Calculated properties

compound & space group & system & theory & remark & result & experiment \\
\hline
rutile (titanium dioxide) & - & +1.5% equibiaxial strain in (001), other strain components zero & Buckingham (force field) & - & E_strained − E_unstrained 7.461 meV atom⁻¹; average in-plane stress (tensile positive) 7.563 GPa & - \\
orthorhombic ordered WGe₀.₅Si₁.₅ & Amm2, No. 38 & +2% axial strain in the [100] direction & GGA-PBE & - & mean atomic volume 14 A^3/atom & - \\
beta-silicon tetrabromide & - & +0.75% axial strain in the [001] direction & HSE & - & calculated VBM–CBM gap 5.3 eV & - \\
monoclinic LuNbP₂I₂ & Pm, No. 6 & - & PBE+D3(BJ) & - & mean atomic volume 26 A^3/atom & - \\
trigonal Ni₂AuInSb & P3m1, No. 156 & in the unit cell of Ni₂CuInSb & WC & - & N(E) within ~0.2 eV of EF 0.395 states/eV per atom & - \\
orthorhombic MoAsI & Pnma, No. 62 & biaxially strained by +1% in the (001) plane & PBE+D3(BJ) & - & maximum first-shell bond length around arsenic 2.886 Å; relative change in the (001) interplanar spacing -0.502 % & - \\
tetragonal NaAgSe & I4/mmm, No. 139 & - & GGA-PBE & - & mean atomic volume 33 A^3/atom & - \\
rhombohedral VFeO₃ & R32, No. 155 & - & SevenNet-l3i5 (machine-learned potential) & without LO-TO splitting & highest phonon wavenumber at q = 0 (without LO–TO splitting) 712 1/cm & - \\
monoclinic Mg₃N₂O₈ & P2₁/c, No. 14 & +2% strain along the [001] axis, no transverse cell relaxation & GGA-PBE & - & E_strained − E_unstrained 1.482 meV atom⁻¹; uniaxial stress σ (positive in tension) 2.679 GPa & - \\
marcasite-type ruthenium diarsenide & Pnnm, No. 58 & +1.5% strain along the [010] axis, no transverse cell relaxation & HSE06+D3(BJ)-ATM & - & calculated VBM–CBM gap 1.1 eV & unstrained RuAs2 (Pnnm): optical gap 0.8 eV (powder, 295 K, approximate, diffuse reflectance) \\
orthorhombic In₅Sb₄Bi & Imm2, No. 44 & biaxially strained by -0.75% in the (001) plane & GGA-PBEsol & - & E_strained − E_unstrained 0.664 meV atom⁻¹; average in-plane stress (tensile positive) -0.412 GPa & - \\
tetragonal Li₂PbPBi & P4mm, No. 99 & - & LDA (VWN) & - & N(E) within ~0.2 eV of EF 0.406 states/eV per atom & - \\